Simulation summary

HSE06 gives Cs2TlMoBr6 (Fm-3m) a calculated energy band gap of 3.36 eV.
r2SCAN+rVV10 predicts that ZnHgTe2 (Pmc21) has a hole effective mass along the a axis of 0.24 m0, a hole mass along the b-axis of 0.86 m0 and a m_h* along c of 1.1 m0.
r2SCAN gives MnCr5Ta6 (Immm) a formation energy of 0.05 eV atom⁻¹.
r2SCAN+rVV10 predicts that PbCs2GeBr6 (Fm-3m) has a minimum germanium–bromine bond distance d_min of 2.74 Å, a minimum lead–bromine bond distance d_min of 2.94 Å and a minimum cesium–bromine bond distance d_min of 4.02 Å.
r2SCAN predicts that hcp Hf (P63/mmc) (remark: metallic, and in good metals electrons carry most of the heat) has an electronic thermal conductivity LσT at room temperature (Wiedemann–Franz) of 26 W m-1 K-1, a B/G of 1.79, a longitudinal sound velocity v_L of 3.82 km/s, a transverse sound velocity of 2.16 km/s, an average sound speed v_avg of 2.40 km/s, a T_Debye of 254 K and a minimum lattice thermal conductivity of 0.57 W m-1 K-1. Experiment gives it a longitudinal speed of sound of 3.86 km/s (ultrasonic), a transverse speed of sound of 2000 m/s (hcp) and a Debye temperature of 256 K (hcp).
r2SCAN predicts that MgGe2 (R-3m) has an average Bader volume per Mg atom of 6.9 Å^3 and an average Bader volume per Ge atom of 27.7 Å^3.
r2SCAN predicts that Pt3PdLa2Ge4 (P-4m2) has an unscreened intraband plasma energy of 4.30 eV, a minimum unscreened ħω_p over polarizations of 2.12 eV, an energy of the lowest-lying plasmon of 13.11 eV, a plasmonic quality factor −ε_1/ε_2 at 633 nm of 0.25, an α_s (opaque sample) of 43 % and a visible light transmission (VLT) through a 10 nm film of 38 %.
r2SCAN predicts that In6Au4K (P-6m2) has a Re(ε) at 633 nm of -18 and an imaginary permittivity ε″ at 633 nm of 18.
r2SCAN predicts that VFeTlS3 (P21/m) has an average Bader volume per Tl atom of 30.7 Å^3, an average Bader volume per Fe atom of 11.4 Å^3, an average Bader volume per V atom of 9.8 Å^3 and an average Bader volume per S atom of 24.7 Å^3.
HSE06 gives CuBi2AgSe4 (Pmn21) a calculated lowest direct bandgap of 1.25 eV, a calculated band gap with SOC of 0.70 eV and a calculated direct band gap with SOC of 0.98 eV.
r2SCAN+rVV10 gives BaPdSnBi (Cmcm) a per-atom electron population of the occupied Sn(5p) states of 2.9, an occupied Sn 5p band center relative to the Fermi level of -2.64 eV, a per-atom electron population of the occupied Bi(6s) states of 1.8, an occupied Bi 6s band center relative to the Fermi level of -10.99 eV, a per-atom electron population of the occupied Bi(6p) states of 3.8 and an occupied Bi 6p band center relative to the Fermi level of -2.54 eV.
r2SCAN gives Mg2Pt5Ge (Pbam) a minimum platinum–germanium bond distance d_min of 2.57 Å and a minimum magnesium–platinum bond distance d_min of 2.70 Å.
r2SCAN+rVV10 predicts that Cu2RbI3 (Pnma) has a formation energy of -0.69 eV atom⁻¹.
r2SCAN gives Ag5Ge2O6 (P-31m) an EFG V_zz (Ge) of 1.13 ×10²¹ V/m², a η of the EFG at Ge of 0.00, a magnitude of the Ge quadrupole coupling constant of 5.37 MHz, a highest ν_NQR(Ge) of 0.895 MHz, an EFG V_zz (O) of -7.78 ×10²¹ V/m² and a η of the EFG at O of 0.23.
r2SCAN gives Ga3Zn3V (R-3m) a bulk modulus of 105 GPa.
r2SCAN predicts that Ga2AgMgCa (I-4m2) has a resistivity × MFP, worst axis of 13.6 ×10⁻¹⁶ Ω m².
HSE06 gives Pu(HPO3)2 (P-3m1) a calculated lowest direct bandgap of 3.49 eV.
r2SCAN predicts that RuNiHf2Sb2 (I-42d) has an atomic volume of 19.7 Å3/atom.
r2SCAN gives NaGd(SeO4)2 (P-1) a per-atom electron population of the occupied O(2p) states of 4.9 and an O 2p-band center vs. VBM (occupied states) of -2.19 eV.
r2SCAN gives Na4TeO5 (P-1) a per-atom electron population of the occupied Te(5s) states of 0.7, a Te 5s-band center vs. VBM (occupied states) of -8.76 eV, a per-atom electron population of the occupied Te(5p) states of 1.3, a Te 5p-band center vs. VBM (occupied states) of -4.63 eV, a per-atom electron population of the occupied O(2p) states of 5.2 and an O 2p-band center vs. VBM (occupied states) of -1.66 eV.
r2SCAN predicts that AuRh3La6 (P21/m) has a formation energy of -0.71 eV atom⁻¹.
r2SCAN+U shifted to the HSE06 gap predicts that CePb2KBr8 (P2/m) has a refractive index in the long-wavelength limit of 1.83, a high-frequency dielectric constant of 3.35, a RI at 589 nm of 1.87, a double refraction at long wavelengths of 0.048, a refractive-index anisotropy at 589 nm of 0.052 and a ν_d of 29.
r2SCAN predicts that AlPSeS3 (P1) has a minimum phosphorus–sulfur bond distance d_min of 2.06 Å, a minimum phosphorus–selenium bond distance d_min of 2.21 Å and a minimum aluminum–sulfur bond distance d_min of 2.28 Å.
r2SCAN predicts that the 119Sn Mössbauer spectrum of SnZrScC (P-3m1) has a Sn Mössbauer shift δ (w.r.t. CaSnO3 or SnO2) of 2.16 mm/s, a QS(Sn) of 2.81 mm/s, an EFG V_zz (Sn) of -34.0 ×10²¹ V/m² and a η of the EFG at Sn of 0.00.
r2SCAN gives La4AgAu3 (Pm) an EFG V_zz (Ag) of -7.34 ×10²¹ V/m² and a η of the EFG at Ag of 0.93.
r2SCAN gives SnAuLa (P63/mmc) a minimum gold–tin bond distance d_min of 2.72 Å and a minimum lanthanum–gold bond distance d_min of 3.44 Å.
r2SCAN predicts that YCo4Sn2Ge4 (I-42m) has a per-atom electron population of the occupied Sn(5p) states of 2.6, an occupied Sn 5p band center relative to the Fermi level of -4.24 eV, a per-atom electron population of the occupied Ge(4s) states of 1.5, an occupied Ge 4s band center relative to the Fermi level of -9.23 eV, a per-atom electron population of the occupied Ge(4p) states of 2.8 and an occupied Ge 4p band center relative to the Fermi level of -3.92 eV.
r2SCAN predicts that PtIrFeV (Pmmm) has a net magnetization of 0.43 μB per atom.
HSE06 predicts that LaTaN3 (C2/m) has a calculated energy band gap of 2.54 eV.
r2SCAN+rVV10 predicts that C13H10N2O (P21) has a m*_DOS (electrons) of 3.5 m0, an electron effective density of states (Nc) at room temperature of 1.6e+20 cm⁻³, a spacing of the two lowest CBs of 0.00 eV, a hole mass of 3.6 m0, a density-of-states mass m_d* for holes of 4.4 m0 and a N_V (300 K) of 2.3e+20 cm⁻³.
r2SCAN predicts that Ba2MgAlSi2 (Ibam) has a site-resolved magnetic moment (Ba) of 0.09 μ_B.
r2SCAN gives AlGa3N4 (Cm) a m*_DOS (electrons) of 0.22 m0, an electron effective density of states (Nc) at room temperature of 2.6e+18 cm⁻³, a spacing of the two lowest CBs of 1.94 eV, a hole mass of 1.7 m0, a density-of-states mass m_d* for holes of 2.2 m0 and a N_V (300 K) of 8.4e+19 cm⁻³.